First-principles data

CHCHCCHCHO adsorbed on Ru(0001) was studied in optB88-vdW//rev-vdW-DF2 (remark: the same calculation in rev-vdW-DF2 missed its lab check), where its formation energy (against CH4(g), H2O(g) and H2(g)) equals 4.33 eV.

Within ωB97M-V/C-PCM//B3LYP-D4, the aqueous oxidation of the In-Sb bond of In(OH)2(H2O)-SbH2 (a cluster model of InSb) by H2O2 (3 further explicit waters, etchant at 1 mol/L, multistep oxidation) (remark: this method missed its lab check; the change with temperature is unreliable; probably too high, as this functional overestimates saddles with a long O-O bond; the metal has fewer neighbors than in many solids, so may react far more easily than its film; the metal may hold too few waters; ωB97M-V's barriers on metals are below measured ones) is found to have a log10 of the Eyring rate per bond in s⁻¹ (80 °C, 1 mol/L of etchant) of -5.2.

Within LAK + Boltzmann transport, Al-terminated CsCl-type NiAl(111) with 7.8 O atoms per nm², deposited at random and annealed (mean of 2 samples, 128 Å² surface cell) (remark: the same calculation in r2SCAN missed its lab check on pure metals) is found to have a diffuseness 1 - p of electron scattering (share of drift momentum lost, 0 if specular) of 0.914 and an added resistivity times thickness per surface of a thick film of 14.49 μΩ cm nm.

Within binary-encounter-Bethe (BEB) theory on Hartree-Fock orbitals with an ωB97M-V threshold, gaseous Cr(CO)6 (name: hexacarbonylchromium) (remark: not checked against measurements; its ionization threshold is unsure; Hartree-Fock's electronic state may differ from DFT's) is found to have a peak total electron-impact ionization cross section of 18.6 Å² and an electron energy at the peak of the ionization cross section of 100 eV.

gaseous ZrH3 (name: zirconium trihydride) was studied in r2SCAN-D4//ωB97X-D3(BJ) (remark: not checked against measurements), where its vertical ionization energy equals 7.70 eV, its adiabatic ionization energy equals 7.51 eV and its vertical electron affinity equals 0.65 eV.

Within r2SCAN on r2SCAN+rVV10 geometries, Mo-site-doped 2H-MoS2 (P63/mmc) with an atomic ratio Nb/(Mo + Nb) of 4.17% (7.7×10²⁰ cm⁻³) (neutral dopants periodically arranged in the layered bulk, cell fixed to the undoped r2SCAN+rVV10 one, spin-orbit interaction omitted) (remark: the same calculation in HSE06 missed its lab check) is found to have a calculated change in the band gap on doping (between the host-like band edges) of -0.042 eV.

Within a mean-field microkinetic model on rev-vdW-DF2 (worse than guessing on published processes), the MoBr4/H2 thermal ALD process for Mo on Mo(110) (doses: 10 Pa for 2 s then 100 Pa for 10 s, with 5 s purges) (remark: this model missed its lab check; no growth of Mo, with solid MoBr2 favoured; that may be false, as this functional puts deposition too far uphill) is found to have a net Mo growth per cycle (100 °C) of 0.00 atoms/nm².

Within DFT (r2SCAN), vacancy-compensated Al-doped Hf0.5Zr0.5O2 in the antipolar Pbca structure, 18.8% Al on cation sites, 4.69% V_O on O sites (fully relaxed, single Hf13Zr13Al6O61 SQS) (remark: not checked against measurements) is found to have an energy relative to the polar Pca21 phase of 3.0 meV per formula unit.

Within DFT (r2SCAN), an O atom (bonded to 1 In, 1 Ga and 1 Zn; 2.95 Å from the defect) at an O vacancy (charge +2; the missing O was bonded to 3 In and 1 Zn; nearest metals In at 2.1 Å, Zn at 2.2 Å, In at 2.4 Å, In at 2.9 Å and Ga at 3.0 Å) in InGaZnO4 (amorphous) (remark: such values missed their lab check; a learned potential made the glass) is found to have a quadrupole coupling C_Q of ¹⁷O of 4.65 MHz and a field-gradient asymmetry η of 0.78.

An Ir_Si center in quartz (SiO2) (P3221) (defect charge of +1) was studied in DFT (r2SCAN) (remark: such values missed their lab check), where its initial-state O 1s binding-energy shift from the perfect crystal (one atom 1.8 Å from the defect's centre, the lower in value of 2 sorts there) equals 2.66 eV, its initial-state O 1s binding-energy shift from the perfect crystal (one atom 1.8 Å from the defect's centre, the higher in value of 2 sorts there) equals 3.16 eV, its initial-state O 1s binding-energy shift from the perfect crystal (one atom 1.9 Å from the defect's centre, the lower in value of 2 sorts there) equals 1.84 eV, its initial-state O 1s binding-energy shift from the perfect crystal (one atom 1.9 Å from the defect's centre, the higher in value of 2 sorts there) equals 2.53 eV, its initial-state O 1s binding-energy shift from the perfect crystal (one atom 3.1 Å from the defect's centre) equals 1.21 eV and its initial-state O 1s binding-energy shift from the perfect crystal (one atom 3.3 Å from the defect's centre) equals 1.16 eV.

Within r2SCAN+rVV10, pyridine adsorbed on bare TiN(100) (adsorbed without dissociation, 0.86/nm²) is found to have a deformation energy of the surface of 1.18 eV, a deformation energy of the adsorbate of 1.52 eV, an interaction energy of the deformed adsorbate and surface of -4.04 eV and a nonlocal dispersion term of the adsorption energy of -0.54 eV.

Within r2SCAN+rVV10//rev-vdW-DF2, COH/Ir(211) (remark: the same calculation in rev-vdW-DF2 missed its lab check) is found to have a formation energy (against CH4(g), H2O(g) and H2(g)) of 0.70 eV.

Within scalar-relativistic r2SCAN, an isolated pair of neutral Xe and W atoms (lowest electronic state found, positive if the W end is positive) is found to have a dipole moment (1.5 Å apart) of -0.07 D, a dipole moment (1.6 Å apart) of -0.06 D, a dipole moment (1.8 Å apart) of -0.38 D, a dipole moment (2 Å apart) of -1.04 D, a dipole moment (2.2 Å apart) of -3.50 D and a dipole moment (2.4 Å apart) of -3.13 D.

The reaction Ru(tmm)(CO)3 → Ru(tmm)(CO)2* + CO* (Ru(tmm)(CO)3 = tricarbonyl(trimethylenemethane)ruthenium) at a full inhibitor layer of butanethiol (bound by BuSH → C4H9S* + H*; 5.1 per nm²), less one molecule per cell, on bare (001) face of TiSi2 in the C54 structure (Strukturbericht notation) (1.57 nm² surface unit cell, gas-phase pressure of 10 Pa) was studied in transition-state theory on r2SCAN+rVV10 (remark: not checked against measurements; from a constrained structure, not a true saddle; the slab has a lower form; with estimated vibrations), where its log10 of the prefactor of the reaction from the adsorbed state in s⁻¹ (250 °C) equals 11.4 and its log10 of the rate constant of the reaction from the adsorbed state in s⁻¹ (250 °C) equals -2.6.

an Al atom dissolved interstitially in amorphous Y2O3 (charge state +1, averaged over cells) was studied in DFT (r2SCAN) (remark: a learned potential made the glass; a saddle is unconfirmed), where its Bader charge of Al (at the transition state of migration) equals 1.20 e, its net spin moment (at the transition state of migration) equals 0 μB, its distance from Al to its nearest atom (at the transition state of migration) equals 1.76 Å and its strain energy of the glass (at the transition state of migration) equals 3.49 eV.

CH3CH2CH3* → CH3CH2CH2* + H* on the Ni/Si-terminated NiSi(010) surface (lattice parameters b < a < c) was studied in RPBE//rev-vdW-DF2 (remark: not checked against measurements), where its reaction energy (each species adsorbed separately) equals -0.21 eV.

The initial uptake of MoOF4 after the inhibitor aniline (100 Pa; a full layer wherever it stays) on pristine TiN(100) against an amorphous SiO2 surface carrying 4.1 OH groups per nm² (gas-phase precursor at a pressure of 10 Pa) was studied in transition-state theory on r2SCAN+rVV10 (no better than guessing on published processes) (remark: this method missed its lab check on sticking probabilities; first steps on ideal surfaces, not a film's selectivity; one patch of a glass that a learned potential made; the slab has a lower form; this approach missed its lab check on selectivity; uptake on TiN(100) is rough), where its log10 of the uptake rate on TiN(100) over that on SiO2 (250 °C) equals -9.0, its log10 of the uptake rate on TiN(100) over that on SiO2 (400 °C) equals -7.4 and its log10 of the uptake rate on TiN(100) over that on SiO2 (550 °C) equals -6.0.

a V_O in a TiN(001)-electrode stack of amorphous HfO2 (in amorphous HfO2, 6.2 Å from the outermost electrode layer at interface 1, site with 3 Hf nearest neighbours, areal density 8.6×10¹³ cm⁻²) was studied in DFT (r2SCAN) (remark: one site in one model; includes a wider rearrangement of the stack; a lone defect's would differ; not checked against measurements), where its formation energy at the electrode's Fermi level (against O2 molecules) equals 6.02 eV, its scavenging energy to move this site's O into the electrode (negative if favourable) (between the electrode's inner atoms) equals 7.61 eV, its scavenging energy to move this site's O into the electrode (negative if favourable) (in a vacancy of N that the electrode already has) equals 1.39 eV and its energy to move this site's O to the nearer interface (negative if favourable) equals 1.85 eV.

The reaction O-H* + Mo(C6H6)2 → O-Mo(C6H6)(C6H6·H)* on OH-terminated amorphous Ta2O5 (4.7 OH nm⁻²) (1.27 nm² surface unit cell, gas-phase pressure of 10 Pa) was studied in transition-state theory on r2SCAN+rVV10 (remark: this method missed its lab check on sticking probabilities; a lower path may exist; one patch of a glass that a learned potential made; the slab has a lower form), where its Arrhenius activation energy of the reaction from the adsorbed state (250 °C) equals 1.13 eV, its log10 of the prefactor of the reaction from the adsorbed state in s⁻¹ (250 °C) equals 11.9, its log10 of the rate constant of the reaction from the adsorbed state in s⁻¹ (250 °C) equals 1.0 and its log10 of the reverse rate constant in s⁻¹ (250 °C) equals 2.0.

Within LDA on r2SCAN+rVV10 geometries, a free-standing (111) slab of polar orthorhombic (Pca21) ZrO2 with 5 cation layers (polar axis c, in-plane lattice relaxed, with areas as cut, with 1 × (OH⁻ added on the positive face and H⁺ added on the negative face) per 46 Å² cell) (remark: not checked against measurements; sensitive to the arrangement of H) is found to have a vacuum level at the polarization's positive face minus that at its negative face of -0.03 eV.

Within transition-state theory with Eckart tunneling on ωB97M-V//ωB97X-D3(BJ), the vapor-phase ligand metathesis of InF3 with BH3 giving InHF2 and BH2F (remark: not checked against measurements; in ωB97M-V at 300 °C it's limited by collisions, so only an upper bound; overstated, as the saddle lies below the reactants) is found to have a log10 of the rate constant in cm³ molecule⁻¹ s⁻¹ (100 °C, high-pressure limit) of -9.2, a log10 of the rate constant in cm³ molecule⁻¹ s⁻¹ (200 °C, high-pressure limit) of -9.2, a log10 of the rate constant in cm³ molecule⁻¹ s⁻¹ (300 °C, high-pressure limit) of -9.1 and a log10 of the rate constant in cm³ molecule⁻¹ s⁻¹ (400 °C, high-pressure limit) of -9.1.

An O vacancy holding one H (charge 0; as H on metal; the missing O was bonded to 1 Ga and 3 Zn; nearest metals Zn at 1.6 Å, Zn at 1.7 Å, Zn at 1.8 Å, Zn at 3.5 Å and Zn at 3.5 Å) in amorphous 1:3:6 indium-gallium-zinc oxide was studied in LAK on r2SCAN geometries (remark: not checked against measurements; a learned potential made the glass; this form is never the stable one in HSE06), where its standard deviation of the whole ESR pattern from In, Ga and H hyperfine splittings equals 4.5 mT, its standard deviation of the whole ESR pattern from In, Ga and H hyperfine splittings (without the nucleus that adds most) equals 2.4 mT and its participation ratio of the spin (as a share of a cell of about 150 atoms) equals 0.046.

Within DFT (r2SCAN), a Si dangling bond (backed by two Si and one Ge, a centre of the Pb family) near the interface of SiO2 on Si0.75Ge0.25(001) strained to Si (0.9 Å into the Si0.75Ge0.25 from interface 1, total charge +1, reaction: Si-H + H on an anion → bare Si + H2) (remark: one path at one site in one model; the reactants have a lower arrangement; a lower spin state wasn't relaxed; the same calculation in HSE06 missed its lab check) is found to have a forward barrier of 0.54 eV and a reaction energy (final less initial state) of 0.20 eV.

ullmannite-type PdSbS (P213) (r²SCAN geometry) was studied in hybrid DFT (HSE06), where its mean Fermi velocity equals 5.13 ×10⁵ m/s.

An O atom (bonded to 1 In, 1 Ga and 2 Zn at 1.89 to 2.15 Å) in amorphous 1:2:1 indium-gallium-zinc oxide (melt-quench model no. 2, without defects) was studied in LAK on r2SCAN geometries (remark: such values missed their lab check; a learned potential made the glass), where its quadrupole coupling C_Q of ¹⁷O equals -3.10 MHz.

Within harmonic transition-state theory on r2SCAN+rVV10//rev-vdW-DF2, the reaction cyclo[C(O)CH2CHCHCHCHCH2CH]* + O* → cyclo[C(O)CH2CHCHCHCHCHCH]* + OH* on Cu(111) (remark: the same calculation in rev-vdW-DF2 missed its lab check on barriers) is found to have a log10 of the forward rate constant in s⁻¹ (200 °C, per site at unit coverages) of 8.7, a log10 of the forward rate constant in s⁻¹ (300 °C, per site at unit coverages) of 9.4, a log10 of the forward rate constant in s⁻¹ (400 °C, per site at unit coverages) of 9.9 and a log10 of the backward rate constant in s⁻¹ (300 °C, per site at unit coverages) of 3.6.

Within HSE06 ΔSCF on r2SCAN+rVV10 geometries, an F atom (bonded to W, and to Al of the surface; one of 3 alike) of intact adsorbed WF6 on amorphous Al2O3 bearing 7.2 fluorine atoms per square nanometer (at a coverage of 0.90/nm²) (remark: its lab check passed, but had no case like this; one small patch, and a learned potential made the glass; the surface is metastable, as it has a lower form; a bond of the surface opens) is found to have a core-level F 1s binding energy (from the vacuum level of the adsorbate-free surface, calibrated to one measured line) of 692.65 eV.

Sc2C (P-3m1) was studied in rev-vdW-DF2 (remark: not checked against measurements), where its energy of formation equals -0.48 eV/atom.

Within LAK on r2SCAN geometries, an In atom (bonded to 5 O and 1 H; to 5 O without the defect; 2.05 Å from the defect) at an O vacancy holding one H (charge -1; as H on metal; the missing O was bonded to 3 In and 1 Zn; nearest metals In at 1.9 Å, In at 2.2 Å, In at 2.2 Å, In at 2.4 Å and Zn at 2.9 Å) in amorphous 4:2:3 indium-gallium-zinc oxide (remark: such values missed their lab check, which had only other elements; a learned potential made the glass; it may ionize in a larger cell; metals trap two of the electrons, and in HSE06 such forms are almost never as stable as charge +1) is found to have a quadrupole coupling C_Q of ¹¹⁵In of 265 MHz.

Within transition-state theory on r2SCAN+rVV10, a single Ru adatom on W(100) (remark: this method missed its lab check on barriers; the slab's magnetism may be an artefact) is found to have a rate per path of hopping in the second easiest direction (25 °C) of 4e-16 s⁻¹, a rate per path of hopping in the second easiest direction (100 °C) of 1.5e-10 s⁻¹, a rate per path of hopping in the second easiest direction (250 °C) of 0.00035 s⁻¹ and a rate per path of hopping in the second easiest direction (400 °C) of 1.2 s⁻¹.

Within HSE06 on r2SCAN geometries, an O atom (bonded to 3 In and 1 Ga; 2.87 Å from the defect) at interstitial H (charge -1; as a hydroxyl; nearest metals Ga at 2.4 Å, Ga at 2.5 Å, Ga at 2.5 Å, Ga at 2.8 Å and In at 2.9 Å) in amorphous In-Ga oxide (In:Ga = 1:1) (remark: such values missed their lab check; a learned potential made the glass; it may ionize in a larger cell; metals trap two of the electrons, and in HSE06 such forms are almost never as stable as charge +1; includes a lasting rearrangement of the glass) is found to have a quadrupole coupling C_Q of ¹⁷O of -2.93 MHz.

Within r2SCAN + harmonic transition-state theory, an N vacancy near the interface of a SiO2 layer on the polar faces of GaN (1.3 Å into the GaN from interface 1, the Ga face, (0001), of GaN against SiO2, total charge +1, reaction: the N vacancy + H2 → 2 H on its cations) (remark: one path at one site in one model; only H's modes are counted; no tunnelling; not checked against measurements) is found to have a kinetic isotope effect on the forward rate, hydrogen over deuterium (at 125 °C) of 2.1, a kinetic isotope effect on the forward rate, hydrogen over deuterium (at 400 °C) of 2.0, a kinetic isotope effect on the reverse rate, hydrogen over deuterium (at 125 °C) of 1.2 and a kinetic isotope effect on the reverse rate, hydrogen over deuterium (at 400 °C) of 1.3.